Relaxed structures from a DFT study of one H2O molecule in amorphous SnO2

They can include metastable forms, forms that only their symmetry keeps from distorting, and reference structures, such as a clean host or a free molecule. Many lattices were held, and may come from another functional. Learned potentials proposed many of the starting structures, and made any amorphous part.

A cell of the film with one added H2O (2 H, 71 O and 35 Sn atoms), relaxed in r2SCAN+rVV10:
108
Lattice="10.6012 -0.0528 0.2385 -0.0532 11.1189 -0.2633 0.2412 -0.2624 10.9249" pbc="T T T"
O 6.059 4.194 0.171
Sn 0.729 6.983 0.246
O 4.926 6.94 0.317
O 10.292 8.666 0.317
O 2.588 2.587 0.669
Sn 4.161 3.917 0.677
O 2.28 9.5 0.732
O 6.262 0.255 0.866
O 7.658 8.615 0.922
Sn 9.714 4.205 1.159
O 4.727 9.186 1.378
O 0.444 0.42 1.604
O 9.605 6.228 1.577
Sn 7.015 1.986 1.655
O 6.8 6.072 1.809
O 5.113 2.667 1.896
O 3.668 5.316 2.016
Sn 6.555 9.996 2.099
O 1.474 6.891 2.196
O 8.442 3.215 2.298
O 0.601 3.706 2.263
Sn 1.644 1.893 2.378
Sn 5.017 7.026 2.382
Sn 8.223 7.317 2.564
Sn 3.207 9.857 2.642
O 8.329 -0.087 2.684
O 3.296 0.733 2.771
Sn 1.927 5.053 3.115
O 6.566 8.322 3.22
O 9.617 8.578 3.29
Sn 10.049 10.623 3.269
O 3.521 8.002 3.448
O 1.323 9.649 3.366
H 8.956 2.676 3.464
O 2.813 3.165 3.495
O 6.547 1.556 3.594
O 5.097 10.42 3.618
Sn 4.551 2.142 3.773
O 0.772 1.045 3.971
Sn 0.676 7.842 3.994
O 0.219 5.797 4.101
O 7.999 6.147 4.182
O 5.125 6.277 4.224
O 9.154 2.182 4.398
H 9.907 2.655 4.829
O 5.693 3.578 4.848
O 2.689 5.434 4.953
O 9.92 10.576 5.331
Sn 7.301 2.34 5.384
Sn 6.427 5.378 5.402
Sn 3.717 7.22 5.446
O 4.54 1.271 5.59
Sn 5.523 10.42 5.604
O 0.943 2.91 5.694
O 8.111 4.146 5.744
Sn 9.288 5.837 5.679
O 1.863 7.972 5.677
O 7.346 0.392 5.896
Sn 0.872 0.935 5.981
O 10.021 7.72 5.952
O 4.39 8.922 6.246
O 2.189 10.754 6.189
O 7.034 9.17 6.512
Sn 1.87 4.429 6.556
O 5.085 6.293 6.726
O 7.625 6.39 6.777
Sn 8.649 10.37 6.872
O 10.555 5.295 7.115
O 3.793 3.984 7.171
O 6.513 2.724 7.291
Sn 4.624 2.154 7.433
Sn 0.7 7.757 7.425
O 2.409 6.215 7.517
O 5.023 0.051 7.744
O 10.239 0.642 7.813
Sn 6.553 7.702 7.845
Sn 2.907 10.643 8.039
O 2.868 1.645 8.139
O 9.509 8.95 8.134
O 1.135 3.636 8.334
O 8.94 3.093 8.522
O 7.803 0.385 8.633
Sn 4.059 5.606 8.553
O 1.727 9.079 8.64
O 4.788 7.529 8.817
O 6.095 5.075 8.902
Sn 10.145 4.726 9.056
Sn 7.017 3.216 9.251
O 10.636 6.682 9.326
O 7.868 7.02 9.384
O 6.818 9.245 9.354
O 5.391 1.918 9.532
Sn 9.443 1.251 9.559
Sn 6.059 -0.035 9.678
O 4.165 10.174 9.661
O 1.753 0.441 9.794
Sn 1.983 2.557 9.779
O 3.523 4.08 9.849
Sn 8.76 8.762 10.052
O 2.731 6.831 10.25
O 9.623 10.62 10.321
O 8.676 4.665 10.504
Sn 4.034 8.323 10.54
Sn 0.97 10.124 10.637
O 7.897 1.942 10.69
O 0.813 4.758 10.655
Sn 6.947 5.851 10.721
O 10.64 2.329 10.787

A cell of the film with one added H2O (2 H, 71 O and 35 Sn atoms), relaxed in r2SCAN+rVV10:
108
Lattice="10.684 0.0784 0.0912 0.0793 10.8844 -0.5332 0.0901 -0.5462 10.9422" pbc="T T T"
O 5.413 7 -0.289
O 0.221 1.68 0.092
O 7.985 8.52 0.147
Sn 3.486 9.894 0.197
O 9.467 3.818 0.442
Sn 7.376 6.714 0.429
O 1.583 10.451 0.41
Sn 4.936 5.135 0.511
O 2.038 3.13 0.836
O 3.823 1.013 1.03
Sn 0.14 6.754 1.159
O 6.826 0.093 1.265
O 3.357 5.942 1.445
O 8.962 6.043 1.431
Sn 8.711 9.88 1.429
O 7.377 2.931 1.678
Sn 5.663 1.81 1.811
O 4.545 3.555 1.767
O 1.725 7.969 1.786
O 6.232 5.916 1.923
O 4.341 9.1 1.859
Sn 1.121 1.465 1.964
O 0.519 5.094 2.305
O 9.978 8.482 2.28
Sn 2.463 4.408 2.448
Sn 9.197 4.194 2.564
O 7.142 8.321 2.59
O 10.236 0.2 2.7
Sn 3.411 7.482 2.806
Sn 0.854 9.462 3.021
O 10.394 2.63 3.107
Sn 6.006 9.809 3.192
O 2.053 0.227 3.384
O 5.042 0.751 3.443
O 2.367 2.722 3.433
O 7.841 -0.053 3.614
Sn 6.727 6.634 3.743
O 8.579 5.644 3.898
O 2.714 5.817 3.958
O 8.125 2.921 4.089
O 4.939 7.834 4.133
O 2.44 8.667 4.132
Sn 9.277 1.211 4.339
O 5.935 4.921 4.458
Sn 3.274 1.38 4.58
O 10.495 10.297 4.654
O 0.212 7.42 5.207
O 6.32 10.042 5.162
O 0.125 4.735 5.261
H 4.864 5.221 5.384
O 7.551 7.476 5.372
O 4.86 2.402 5.451
Sn 6.827 3.501 5.515
Sn 9.275 6.261 5.729
Sn 1.752 5.979 5.782
Sn 3.567 8.801 5.812
O 3.853 -0.064 5.948
O 1.802 1.707 6.037
O 9.845 1.997 6.13
O 4.39 5.529 6.238
O 7.359 1.67 6.347
O 2.4 4.109 6.538
Sn 10.637 9.24 6.467
O 1.908 9.811 6.486
Sn 0.536 3.313 6.618
O 8.231 4.717 6.57
Sn 5.541 0.887 6.714
H 5.129 5.994 6.727
Sn 7.142 8.936 6.731
O 8.831 10.204 6.705
O 2.624 7.378 6.817
O 5.059 8.503 7.128
O 9.149 7.645 7.229
O 5.886 3.708 7.433
O 0.633 5.732 7.591
Sn 2.167 0.75 7.748
Sn 3.937 3.911 7.826
Sn 8.927 1.306 7.856
O 6.217 6.375 7.914
O 4.108 1.683 8.005
O 6.297 -0.134 8.212
O 0.15 0.388 8.296
Sn 7.346 4.813 8.405
O 0.375 8.659 8.364
O 10.375 3.103 8.476
O 7.942 2.9 8.713
O 3.516 5.682 8.74
O 7.475 8.73 8.738
Sn 4.816 7.362 8.924
O 2.127 2.503 9.021
Sn 1.647 6.457 9.122
Sn 9.254 7.898 9.307
O 8.544 5.968 9.539
O 2.636 -0.036 9.593
Sn 0.637 10.27 9.586
Sn 6.782 10.386 9.631
O 8.375 0.7 9.809
O 2.98 7.873 9.819
O 4.277 3.546 9.921
O 5.136 9.2 9.89
Sn 0.601 3.063 10.243
Sn 3.653 1.681 10.307
O 0.178 7.211 10.352
O 6.853 4.281 10.517
O 1.21 4.964 10.546
O 9.629 9.658 10.494
O 5.847 1.408 10.604
Sn 7.843 2.469 10.659

A cell of the film with one added H2O (2 H, 71 O and 35 Sn atoms), relaxed in r2SCAN+rVV10:
108
Lattice="10.684 0.0784 0.0912 0.0793 10.8844 -0.5332 0.0901 -0.5462 10.9422" pbc="T T T"
O 0.227 1.75 0.011
Sn 3.294 9.988 0.022
O 8.008 8.329 0.183
H 5.132 8.366 0.171
O 9.62 4.114 0.308
O 1.343 10.28 0.281
Sn 7.339 6.488 0.376
O 6.912 10.783 0.792
Sn 5.077 4.594 0.862
O 3.245 1.114 1.085
O 1.733 3.35 1.054
O 7.194 4.433 1.087
Sn 0.072 6.83 1.2
O 4.312 8.885 1.371
Sn 8.675 9.811 1.438
O 3.435 5.616 1.55
O 8.285 2.21 1.579
O 8.902 6.222 1.572
O 1.762 7.878 1.662
Sn 1.241 1.499 1.842
O 5.83 6.424 1.842
O 4.996 3.146 2.22
Sn 6.466 1.783 2.343
O 10.039 8.575 2.311
Sn 9.148 4.257 2.392
O 0.319 5.314 2.515
Sn 3.504 7.412 2.598
O 7.304 8.441 2.645
O 10.295 0.306 2.669
Sn 2.133 4.511 2.652
Sn 0.929 9.543 2.934
O 10.358 2.823 3.205
O 2.134 0.237 3.287
Sn 6.126 9.813 3.319
O 5.066 0.587 3.375
O 2.328 2.773 3.51
O 7.854 0.098 3.594
Sn 6.739 6.655 3.678
O 7.552 2.748 3.921
O 8.438 5.441 3.942
O 2.504 8.667 3.939
O 2.626 5.942 4.003
O 4.976 8.078 3.991
Sn 9.328 1.358 4.211
Sn 3.357 1.396 4.458
O 5.684 5.202 4.517
O 10.614 10.344 4.615
O 7.628 7.565 5.235
O 6.424 10.098 5.254
O 4.879 2.327 5.42
O 0.175 7.428 5.355
Sn 6.513 3.673 5.451
O 0.09 4.75 5.463
Sn 3.668 8.818 5.574
Sn 9.184 6.212 5.745
O 3.852 -0.029 5.918
Sn 1.711 6.023 5.857
O 1.882 1.676 6.015
O 9.804 2.069 6.026
Sn 10.629 9.368 6.419
O 7.257 1.927 6.451
O 2.499 4.202 6.521
O 8.009 4.714 6.531
O 3.279 7.081 6.53
O 2.01 9.551 6.513
Sn 5.588 0.867 6.75
Sn 0.656 3.219 6.688
O 8.797 10.197 6.667
Sn 7.19 8.851 6.799
O 5.042 8.855 7.09
O 5.5 4.008 7.346
O 8.913 7.527 7.298
Sn 2.219 0.583 7.64
O 0.766 5.956 7.684
O 6.265 6.648 7.678
Sn 8.805 1.457 7.756
O 0.185 0.35 8.062
O 4.144 1.54 8.101
Sn 3.714 3.712 8.159
O 6.521 0.065 8.282
Sn 7.063 4.92 8.339
Sn 4.512 7.258 8.281
O 0.158 8.716 8.325
O 10.195 3.062 8.429
O 1.974 2.728 8.642
O 7.619 3.046 8.857
O 3.484 5.586 8.875
O 7.385 8.782 8.868
Sn 1.65 6.48 9.319
Sn 9.171 7.809 9.315
O 2.438 0.059 9.549
O 8.464 5.836 9.501
O 2.979 8.026 9.469
Sn 0.415 10.348 9.498
O 8.629 0.822 9.696
O 4.933 10.127 9.787
H 6.358 8.057 9.89
Sn 6.936 -0.332 10.235
Sn 0.729 3.094 10.215
O 4.079 3.172 10.236
O 6 5 10.175
O 5.575 7.522 10.197
Sn 4.134 1.171 10.266
O 10.788 7.323 10.462
O 9.424 9.688 10.475
O 1.246 5.024 10.642
Sn 8.074 2.521 10.704
O 6.165 1.498 10.868

A cell of the film with one added H2O (2 H, 71 O and 35 Sn atoms), relaxed in r2SCAN+rVV10:
108
Lattice="11.0548 -0.0293 0.2936 -0.033 10.9348 0.0089 0.2999 0.0115 10.9934" pbc="T T T"
O 2.611 1.43 0.226
O 4.895 3.107 0.349
Sn 11.025 5.664 0.368
O 1.996 9.117 0.416
O 10.388 10.586 0.351
Sn 2.776 3.501 0.588
Sn 2.883 7.253 0.855
O 7.871 3.004 1.004
O 0.809 4.055 1.016
O 5.938 6.225 0.961
Sn 11.037 8.863 1.004
Sn 3.501 10.585 0.976
Sn 6.254 1.706 1.28
O 3.557 5.256 1.369
O 0.696 7.065 1.426
O 9.292 5.795 1.45
Sn 7.693 7.084 1.544
Sn 9.494 1.849 1.608
O 4.297 8.781 1.571
O 9.093 8.597 1.795
O 7.957 0.569 2.001
O 0.186 1.429 2.061
O 4.946 0.541 2.326
Sn 5.382 4.856 2.353
O 2.636 2.957 2.535
O 5.666 2.953 2.832
O 6.68 8.396 2.789
O 0.38 9.219 2.76
O 2.535 0.237 2.874
O 7.292 5.466 2.95
O 2.706 7.372 2.889
O 9.737 3.37 3.051
Sn 0.723 3.454 3.111
Sn 8.164 9.785 3.117
Sn 4.603 8.055 3.45
Sn 0.633 0.117 3.582
Sn 3.921 1.685 3.568
Sn 9.148 5.265 3.6
Sn 0.826 7.35 3.556
O 11.126 5.486 3.686
O 4.926 6.083 3.873
O 9.627 10.652 4.348
O 8.951 7.222 4.375
O 4.059 9.668 4.459
O 0.628 1.946 4.562
O 7.108 10.452 4.648
O 3.946 3.335 4.735
H 2.789 4.009 4.712
O 1.799 4.409 4.697
O 4.837 1.069 5.316
O 8.149 2.075 5.32
O 3.354 7.354 5.324
O 0.767 8.034 5.409
O 1.326 10.687 5.546
H 1.413 4.114 5.574
O 9.339 4.755 5.638
O 6.017 8.026 5.669
Sn 5.53 10.137 5.812
Sn 2.47 9.047 5.909
Sn 8.531 0.244 6.025
O 6.782 5.489 5.961
Sn 4.834 6.246 6.019
Sn 7.952 7.241 6.113
Sn 7.788 3.681 6.322
Sn 4.404 2.633 6.533
Sn 0.799 1.489 6.564
O 8.352 9.148 6.767
O 0.697 3.456 6.89
O 3.803 4.622 6.9
O 3.982 9.902 7.049
O 6.737 0.345 7.11
O 2.748 1.742 7.151
O 6.117 3.32 7.327
O 9.951 0.814 7.377
O 9.776 6.734 7.489
Sn 10.494 4.842 7.602
O 1.176 5.946 7.779
O 4.133 6.984 7.835
O 1.972 8.736 7.936
O 8.931 3.619 7.99
O 7.203 7.058 8.122
Sn 0.273 7.747 8.115
O 0.985 0.771 8.561
Sn 2.968 5.375 8.589
O 4.776 1.765 8.676
Sn 3.985 8.801 8.741
O 10.119 9.247 8.718
Sn 8.092 8.761 8.807
O 6.018 9.314 8.807
Sn 6.336 0.356 9.114
Sn 2.806 1.335 9.197
Sn 5.769 3.436 9.407
Sn 10.21 0.214 9.484
O 2.734 3.469 9.53
O 4.8 5.137 9.47
O 7.272 2.129 9.634
O 8.207 10.636 9.558
O 3.647 10.488 9.73
O 10.379 4.752 9.809
O 7.271 4.781 9.857
Sn 6.216 6.549 9.902
Sn 8.791 3.501 10.044
O 2.22 6.084 10.347
O 4.497 7.627 10.298
O 10.989 7.504 10.418
O 10.061 2.001 10.528
O 7.77 7.737 10.572
O 5.803 0.304 11.024

A cell of the film with one added H2O (2 H, 71 O and 35 Sn atoms), relaxed in r2SCAN+rVV10:
108
Lattice="11.0548 -0.0293 0.2936 -0.033 10.9348 0.0089 0.2999 0.0115 10.9934" pbc="T T T"
Sn -0.009 5.696 0.081
O 2.62 1.487 0.239
O 4.947 3.182 0.388
O 1.963 9.18 0.446
O 10.273 10.643 0.353
Sn 2.822 3.581 0.552
O 7.841 2.917 0.867
O 0.807 3.988 0.877
Sn 2.865 7.311 0.886
O 5.919 6.291 0.959
Sn 11.01 8.923 1.031
Sn 3.484 10.657 0.983
Sn 9.464 1.711 1.4
Sn 6.215 1.781 1.391
O 3.54 5.318 1.415
O 0.713 7.076 1.446
O 9.333 5.876 1.498
Sn 7.705 7.098 1.515
O 4.297 8.868 1.561
O 9.066 8.64 1.786
O 7.902 0.571 2.021
O 0.127 1.347 2.022
O 4.862 0.631 2.364
Sn 5.368 4.928 2.354
O 2.575 3.026 2.496
O 9.646 3.286 2.838
O 6.7 8.395 2.796
O 0.342 9.207 2.762
O 2.487 0.259 2.892
Sn 0.602 3.266 2.863
O 7.296 5.461 2.916
O 2.724 7.441 2.945
O 5.533 3.045 2.962
Sn 8.153 9.82 3.119
O 0.183 5.307 3.264
Sn 4.684 8.099 3.373
Sn 9.184 5.184 3.491
Sn 0.784 7.269 3.518
Sn 0.601 0.086 3.608
Sn 3.775 1.758 3.612
O 4.935 6.155 3.912
O 9.108 7.132 4.333
O 9.611 10.652 4.361
O 0.617 2.004 4.53
O 4.021 9.553 4.52
O 7.083 10.466 4.641
O 3.332 3.211 4.902
O 4.858 1.135 5.277
O 8.131 2.08 5.333
H 2.092 4.432 5.319
O 0.753 8.049 5.32
O 1.492 5.221 5.432
O 9.441 4.603 5.456
O 1.34 10.679 5.535
H 2.124 6.001 5.627
O 3.201 7.15 5.599
O 6.063 8.063 5.656
Sn 5.501 10.19 5.815
O 6.908 5.533 5.926
Sn 2.448 8.984 5.922
Sn 8.519 0.261 6.028
Sn 4.954 6.329 6.069
Sn 8.095 7.255 6.093
Sn 7.835 3.702 6.337
Sn 4.35 2.686 6.515
Sn 0.872 1.465 6.556
O 8.396 9.168 6.741
O 3.892 4.697 6.928
O 3.96 9.879 7.048
O 6.73 0.329 7.115
Sn 10.783 4.839 7.107
O 2.823 1.623 7.192
O 0.737 3.28 7.234
O 9.988 0.795 7.341
O 6.095 3.378 7.26
O 9.917 6.69 7.287
O 9.081 3.851 7.877
O 1.186 5.924 7.929
O 4.368 7.003 7.95
O 1.974 8.649 7.953
O 7.294 7.079 8.1
Sn 0.244 7.683 8.201
O 1.048 0.633 8.556
Sn 3.018 5.413 8.619
O 4.807 1.804 8.723
O 10.106 9.209 8.725
Sn 3.988 8.835 8.77
Sn 8.067 8.806 8.797
O 6.022 9.361 8.849
Sn 6.366 0.419 9.136
Sn 2.815 1.358 9.214
Sn 10.23 0.221 9.404
O 7.375 2.207 9.377
Sn 5.818 3.462 9.396
O 2.783 3.493 9.51
O 8.228 10.669 9.541
O 4.792 5.131 9.577
O 7.281 4.828 9.833
O 3.673 10.52 9.771
Sn 8.867 3.583 9.895
O 10.35 4.873 9.891
Sn 6.196 6.59 9.865
O 4.483 7.674 10.344
O 10.104 2.033 10.384
O 2.251 6.117 10.387
O 10.995 7.556 10.495
O 7.751 7.77 10.564
O 5.847 0.419 11.051

A cell of the film with one added H2O (2 H, 71 O and 35 Sn atoms), relaxed in r2SCAN+rVV10:
108
Lattice="11.0548 -0.0293 0.2936 -0.033 10.9348 0.0089 0.2999 0.0115 10.9934" pbc="T T T"
O 2.611 1.456 0.209
O 4.889 3.156 0.309
Sn 11.013 5.645 0.353
O 1.936 9.113 0.41
O 10.295 10.601 0.404
Sn 2.778 3.539 0.519
O 0.783 4.005 0.907
Sn 2.85 7.278 0.851
O 7.841 2.958 0.982
O 5.895 6.329 0.953
Sn 11.001 8.855 1.047
Sn 3.473 10.608 0.956
Sn 6.18 1.761 1.25
O 3.52 5.293 1.338
Sn 9.471 1.723 1.489
O 9.328 5.784 1.503
O 0.663 7.004 1.476
Sn 7.707 7.093 1.57
O 4.256 8.826 1.579
O 9.073 8.611 1.829
O 7.886 0.591 2.047
O 0.142 1.356 2.046
O 4.855 0.656 2.307
Sn 5.324 4.986 2.31
O 2.583 2.974 2.445
O 2.467 0.206 2.842
O 5.5 3.072 2.816
O 6.657 8.425 2.809
O 0.385 9.164 2.776
Sn 0.667 3.303 2.942
O 9.717 3.302 2.92
O 7.287 5.554 2.897
O 2.691 7.375 2.893
Sn 8.117 9.812 3.124
Sn 4.566 8.112 3.466
Sn 0.593 0.065 3.597
Sn 3.74 1.663 3.597
Sn 9.134 5.136 3.606
O 0.239 5.27 3.572
Sn 0.792 7.258 3.565
H 6.525 3.216 3.711
O 4.94 6.132 3.89
O 7.394 3.38 4.265
H 7.923 2.5 4.428
O 9.092 7.107 4.371
O 9.637 10.565 4.359
O 0.676 1.969 4.519
O 4.069 9.767 4.454
O 7.147 10.518 4.684
O 3.372 3.205 4.768
O 4.96 1.206 5.255
O 3.429 7.442 5.307
O 0.795 8.001 5.399
O 1.323 10.699 5.536
O 8.618 1.976 5.618
O 9.359 4.729 5.664
O 6.095 8.091 5.684
Sn 5.533 10.23 5.806
Sn 2.462 9.068 5.923
O 6.822 5.542 6.034
Sn 4.918 6.349 6.04
Sn 8.63 0.095 6.118
Sn 8.049 7.199 6.125
Sn 7.781 3.65 6.323
Sn 4.294 2.74 6.429
Sn 0.84 1.522 6.557
O 3.85 4.721 6.84
O 8.455 9.083 6.798
O 0.75 3.418 7.019
O 3.99 9.936 7.05
O 6.797 0.308 7.127
O 2.798 1.668 7.153
O 6.066 3.293 7.253
O 10.074 0.686 7.432
Sn 10.523 4.809 7.509
O 9.796 6.714 7.475
O 1.183 5.95 7.756
O 4.133 7.034 7.827
O 1.966 8.74 7.934
O 8.913 3.671 7.997
Sn 0.277 7.721 8.147
O 7.216 7.079 8.154
O 1.045 0.745 8.599
Sn 2.974 5.403 8.551
O 4.807 1.743 8.711
Sn 3.999 8.828 8.743
O 10.127 9.207 8.792
O 6.03 9.328 8.848
Sn 8.099 8.762 8.853
Sn 6.365 0.376 9.121
Sn 2.848 1.333 9.186
Sn 5.763 3.451 9.343
O 4.808 5.164 9.424
Sn 10.261 0.201 9.473
O 2.788 3.487 9.468
O 8.236 10.653 9.549
O 7.279 2.161 9.585
O 10.359 4.788 9.794
O 3.641 10.477 9.771
O 7.244 4.794 9.897
Sn 6.211 6.576 9.903
Sn 8.786 3.534 10.027
O 2.211 6.088 10.33
O 4.475 7.64 10.301
O 10.062 2.014 10.472
O 10.993 7.506 10.462
O 7.797 7.733 10.603
O 5.825 0.306 11.034

A cell of the film with one added H2O (2 H, 71 O and 35 Sn atoms), relaxed in r2SCAN+rVV10:
108
Lattice="11.4006 0.1175 -0.2385 0.1139 10.7982 -0.2036 -0.2348 -0.2068 10.6589" pbc="T T T"
O 1.672 6.625 -0.108
O 3.035 10.524 -0.039
O 7.052 0.513 0.097
O 4.083 4.766 0.111
Sn 2.346 8.476 0.199
O 0.277 4.13 0.327
Sn 8.068 7.101 0.427
Sn 10.593 9.798 0.517
Sn 2.152 4.848 0.598
O 9.764 5.859 0.814
Sn 5.736 4.203 1.051
O 9.62 2.228 1.245
O 7.409 3.161 1.181
O 6.65 5.972 1.203
Sn 0.228 2.354 1.347
O 6.687 8.442 1.339
Sn 3.649 1.205 1.413
O 2.219 2.742 1.486
Sn 7.178 10.367 1.551
O 0.942 8.769 1.818
O 0.141 0.421 1.951
O 3.412 7.679 2.022
O 9.193 9.868 1.975
O 5.276 10.72 2.086
O 4.873 2.669 2.152
O 1.324 5.567 2.415
Sn 5.364 7.148 2.424
O 8.811 7.366 2.477
H 9.02 8.339 2.539
O 4.781 5.183 2.674
Sn 10.676 5.596 2.743
O 11.214 3.603 2.807
Sn 8.491 2.849 2.851
O 2.876 0.232 3.046
O 7.511 0.895 3.23
H 8.055 7.123 3.18
Sn 1.817 7.324 3.204
O 8.933 4.808 3.43
Sn 1.101 10.566 3.396
O 11.189 7.389 3.565
O 5.179 8.506 3.937
Sn 4.901 3.527 3.992
O 7.002 6.718 4.005
Sn 4.659 10.489 4.029
O 9.793 1.858 4.07
O 6.948 3.389 4.071
O 1.916 9.014 4.29
O 10.873 10.209 4.375
Sn 8.849 0.125 4.496
O 1.164 1.491 4.622
O 4.584 1.648 4.8
O 8.524 8.982 4.764
Sn 11.212 3.173 4.854
O 2.933 6.842 4.87
O 3.126 3.728 5.031
O 0.181 5.034 5.176
Sn 7.625 4.963 5.179
Sn 10.497 8.429 5.242
O 5.393 5.005 5.282
Sn 6.588 8.066 5.51
O 6.106 10.099 5.537
O 3.364 10.493 5.691
Sn 2.793 1.806 5.847
O 9.4 3.746 5.813
Sn 3.613 5.406 6.112
Sn 2.703 8.529 6.127
O 8.112 0.879 6.205
O 9.755 6.85 6.251
O 0.802 7.886 6.464
O 1.248 2.913 6.623
O 7.234 6.403 6.609
O 4.702 7.663 6.628
O 7.166 3.843 6.97
Sn 0.257 5.889 7.069
O 10.118 9.396 7.232
Sn 8.7 2.572 7.294
Sn 6.885 10.716 7.275
O 10.457 1.557 7.441
O 2.2 5.835 7.405
O 7.441 8.793 7.447
O 3.788 1.851 7.643
O 4.58 4.899 7.84
O 10.993 4.344 7.921
O 1.447 0.527 8.073
Sn 9.127 7.778 8.093
O 2.911 8.993 8.096
Sn 6.558 5.237 8.273
O 5.256 10.141 8.4
Sn 11.127 10.717 8.402
O 7.315 1.511 8.482
Sn 0.656 2.536 8.49
O 10.794 6.748 8.632
Sn 4.793 8.143 8.631
Sn 3.263 0.166 8.917
Sn 4.056 3.357 9.05
O 8.36 5.912 9.097
O 9.024 3.237 9.28
O 2.097 3.593 9.331
O 6.249 6.971 9.277
Sn 10.13 5.036 9.627
O 6.008 3.756 9.655
O 9.444 0.069 9.94
O 0.363 9.164 9.954
O 0.227 1.42 10.114
O 4.035 1.613 10.193
O 8.98 8.277 10.171
O 3.966 7.822 10.334
Sn 8.12 1.736 10.353

A cell of the film with one added H2O (2 H, 71 O and 35 Sn atoms), relaxed in r2SCAN+rVV10:
108
Lattice="11.4006 0.1175 -0.2385 0.1139 10.7982 -0.2036 -0.2348 -0.2068 10.6589" pbc="T T T"
O 4.384 8.772 -0.122
O 1.951 6.716 -0.031
O 2.772 10.763 -0.025
O 7.07 0.456 0.087
O 4.057 4.694 0.156
Sn 7.93 7.128 0.242
O 0.208 4.233 0.431
Sn 2.455 8.684 0.369
Sn 10.539 9.808 0.511
Sn 2.144 4.812 0.675
O 9.691 6.089 0.896
Sn 5.749 4.195 1.038
O 9.614 2.231 1.233
O 7.393 3.117 1.165
O 6.681 5.945 1.211
Sn 0.218 2.344 1.343
Sn 3.66 1.221 1.42
O 2.206 2.775 1.492
O 6.87 8.361 1.511
Sn 7.21 10.329 1.559
O 0.138 0.415 1.947
O 1.026 8.798 1.882
O 9.208 9.866 1.967
O 4.897 2.636 2.142
O 3.504 7.641 2.069
O 5.297 10.689 2.078
O 1.334 5.581 2.434
Sn 5.491 7.077 2.563
O 4.813 5.131 2.674
Sn 8.485 2.818 2.841
O 11.236 3.571 2.804
Sn 10.707 5.549 2.778
O 2.892 0.199 3.039
O 7.509 0.871 3.235
Sn 1.854 7.331 3.205
O 8.927 4.803 3.386
Sn 1.103 10.547 3.39
O 11.103 7.407 3.479
O 9.794 1.825 4.048
Sn 4.944 3.465 3.975
O 7.025 6.724 4.029
O 5.172 8.492 3.987
Sn 4.693 10.474 4.024
O 6.979 3.363 4.079
O 1.883 8.992 4.333
O 10.89 10.207 4.387
Sn 8.849 0.091 4.499
O 1.175 1.471 4.604
O 4.614 1.623 4.818
Sn 11.203 3.124 4.84
O 8.552 8.962 4.787
O 3.119 3.673 4.93
O 2.938 6.827 4.869
O 0.131 5.017 5.112
Sn 7.63 4.995 5.137
O 5.409 4.993 5.21
Sn 10.517 8.407 5.205
Sn 6.615 8.076 5.523
O 6.144 10.109 5.519
O 3.372 10.49 5.672
Sn 2.796 1.786 5.833
O 9.427 3.732 5.791
Sn 3.616 5.33 5.995
Sn 2.731 8.538 6.136
O 8.126 0.868 6.215
O 9.728 6.847 6.253
O 0.824 7.765 6.432
O 1.231 2.902 6.591
O 7.193 6.4 6.617
O 4.671 7.682 6.656
O 7.207 3.864 6.935
Sn 0.159 5.827 7.026
O 2.097 5.512 7.244
O 10.208 9.383 7.222
Sn 8.702 2.574 7.285
Sn 6.871 10.716 7.284
O 10.45 1.559 7.442
O 7.48 8.803 7.44
O 4.608 4.635 7.628
O 3.722 1.841 7.655
O 10.937 4.337 7.949
O 1.43 0.561 8.101
Sn 9.175 7.823 8.083
O 2.831 9.043 8.107
Sn 6.498 5.232 8.214
H 2.837 6.1 8.235
O 5.221 10.129 8.329
Sn 11.15 10.727 8.423
O 7.289 1.532 8.476
Sn 0.646 2.552 8.463
O 10.803 6.722 8.66
Sn 4.669 8.113 8.705
Sn 3.262 0.171 8.934
O 3.463 6.475 8.968
Sn 4.02 3.347 9.055
O 8.321 5.914 9.07
O 8.988 3.252 9.303
O 6.183 6.953 9.319
O 2.05 3.626 9.37
O 5.973 3.812 9.64
Sn 10.055 5.047 9.675
H 2.756 6.49 9.761
O 9.438 0.078 9.911
O 0.344 9.156 10.011
O 0.156 1.502 10.105
O 8.912 8.322 10.104
O 4.08 1.613 10.192
Sn 8.109 1.709 10.342
